Simulation summary

compound; symmetry; case; method; remark; result
Y5SiSe5(100); C2/m; 6.1 Å thick layer; DFT (PBEsol); -; surface energy per unit area 1.34 J/m^2
Ti3AlN2; P63/mmc; Bi substituting for Ti (6-fold site), 1 in 24; hybrid DFT (HSE06); -; DOS near E_F (about ±0.4 eV) 0.372 states/eV per atom
K2Li4LuScSb4; C2/m; -; MS1; doubtful: it includes the strain energy of another functional's geometry; ΔE_mix vs. P-3m1 KLi2LuSb2 and P-3m1 KLi2ScSb2 1.722 meV/atom
MoI3; Pmmn; neutral Mo antisite on the I site (site 2 of 4), 32-site supercell; DFT (r2SCAN); -; "total magnetization of the cell 1 μB; maximum spin magnetic moment on a single atom 2.223 μB"